Relaxed structures from a DFT study of Mg on Hf's site next to interstitial Cu in HfO2 (P21/c)

They can include metastable forms, forms that only their symmetry keeps from distorting, and reference structures, such as a clean host or a free molecule. Many lattices were held, and may come from another functional. Learned potentials proposed many of the starting structures, and made any amorphous part.

A supercell with the defect (1 Cu, 47 Hf, 1 Mg and 96 O atoms, net moment 1 μB), relaxed in HSE06:
145
Lattice="-4.2489 10.3633 -5.2169 4.2489 10.3633 5.2169 11.0918 -5.1816 -5.2374" pbc="T T T"
Hf 7.553 5.403 -8.829
O 6.102 6.555 -7.914
O 6.624 3.869 -7.709
O 6.659 9.035 -7.728
O 8.479 0.876 -7.054
O 3.331 6.049 -7.027
O 8.442 6.056 -7.043
O 8.486 11.234 -7.042
Hf 5.083 10.153 -6.758
Hf 5.019 4.974 -6.717
Hf 7.299 2.374 -6.313
Hf 2.162 7.615 -6.324
Hf 7.291 7.581 -6.283
O 9.026 -1.719 -6.05
O 9.025 3.473 -6.082
O 3.893 3.45 -6.026
O 3.929 8.633 -6.044
O 9.024 8.643 -6.036
O -1.173 8.699 -6.019
O 5.738 1.255 -5.364
O 10.853 1.257 -5.355
O 10.846 6.44 -5.354
O 10.865 11.632 -5.357
O 10.841 -3.913 -5.311
O 0.615 6.433 -5.336
O 5.737 6.431 -5.323
Cu -1.489 10.414 -5.265
O 0.623 11.599 -5.313
O 5.744 11.614 -5.344
O 6.207 3.921 -5.109
O 6.22 9.106 -5.11
O 1.204 9.004 -5.012
O 8.058 1.73 -4.456
O 2.958 6.872 -4.436
O 8.044 6.912 -4.417
O -2.165 12.021 -4.428
O 2.943 12.059 -4.435
O 8.037 12.09 -4.427
Hf 9.737 -2.348 -4.157
Hf 9.766 2.81 -4.162
Hf 9.766 7.998 -4.151
Hf 4.641 13.165 -4.152
Hf 9.741 13.163 -4.157
Hf 4.658 2.8 -4.133
Hf -0.389 7.949 -4.148
Hf 4.64 7.982 -4.142
Hf -0.41 13.184 -4.14
Hf 6.874 0.211 -3.722
Hf 11.99 0.213 -3.706
Hf 1.783 5.397 -3.707
Hf 6.866 5.393 -3.696
Hf 11.985 5.398 -3.705
Hf 1.752 10.557 -3.727
Hf 6.862 10.577 -3.696
Hf 11.991 10.59 -3.725
Hf 6.861 15.769 -3.704
O -1.644 9.567 -3.512
O 8.62 -0.832 -3.448
O 3.48 4.304 -3.407
O 8.595 4.314 -3.439
O 3.484 9.487 -3.411
O 8.599 9.516 -3.445
O 3.472 14.667 -3.416
O 8.597 14.695 -3.426
O 5.372 1.375 -2.779
O 10.43 1.346 -2.743
O 0.21 6.507 -2.725
O 5.304 6.52 -2.721
O 10.423 6.521 -2.742
O 0.178 11.7 -2.72
O 5.3 11.697 -2.727
O 10.428 11.714 -2.749
O 5.286 16.873 -2.736
O 5.866 -1.357 -2.582
O 0.668 3.855 -2.506
O 5.781 3.859 -2.493
O 10.898 3.851 -2.512
O 0.613 9.029 -2.481
O 5.789 9.032 -2.501
O 10.907 9.035 -2.536
O 0.68 14.21 -2.507
O 5.785 14.204 -2.507
Mg 4.373 -0.159 -1.89
O 2.489 0.855 -1.763
O 7.632 0.869 -1.83
O 7.608 6.035 -1.818
O 2.503 6.056 -1.812
O 12.73 6.053 -1.823
O 2.489 11.224 -1.816
O 7.607 11.226 -1.807
O 2.515 16.434 -1.815
Hf 9.333 10.144 -1.55
Hf -0.903 4.976 -1.536
Hf 4.221 4.966 -1.527
Hf 9.322 4.955 -1.537
Hf 4.212 10.146 -1.532
Hf -0.896 10.18 -1.518
Hf -0.889 15.329 -1.53
Hf 4.232 15.327 -1.54
Hf 6.42 2.334 -1.099
Hf 1.291 2.418 -1.111
Hf 11.547 2.377 -1.103
Hf 1.326 7.556 -1.081
Hf 6.448 7.556 -1.096
Hf 11.542 7.56 -1.11
Hf 1.336 12.735 -1.091
Hf 6.427 12.728 -1.082
Hf 1.353 17.924 -1.082
O 8.187 8.605 -0.869
O 3.031 3.46 -0.795
O 8.15 3.45 -0.817
O 13.27 3.46 -0.823
O 3.033 8.646 -0.799
O 3.047 13.823 -0.812
O 4.87 6.437 -0.114
O 9.996 6.427 -0.136
O 4.868 11.613 -0.111
O 0.244 3.923 0.109
O 5.354 3.929 0.108
O 10.463 3.919 0.1
O 0.231 9.117 0.117
O 5.344 9.101 0.108
O 10.479 9.113 0.055
O 0.241 14.297 0.1
O 5.353 14.288 0.103
O 0.225 19.489 0.135
O 2.069 6.899 0.802
O 7.189 6.896 0.779
O 12.283 6.919 0.788
O 2.064 12.086 0.799
O 7.164 12.101 0.824
O 2.087 17.282 0.796
Hf 3.788 7.987 1.082
Hf 8.913 8 1.061
Hf 3.788 13.166 1.074
Hf 6.02 5.412 1.514
Hf 6.036 10.548 1.527
O 7.726 9.49 1.671
O 2.607 4.286 1.808
O 2.615 9.495 1.813
O 2.618 14.684 1.794
O 4.449 6.516 2.493
O 4.439 11.712 2.513
O 4.922 9.031 2.733
Hf 3.349 10.153 3.693
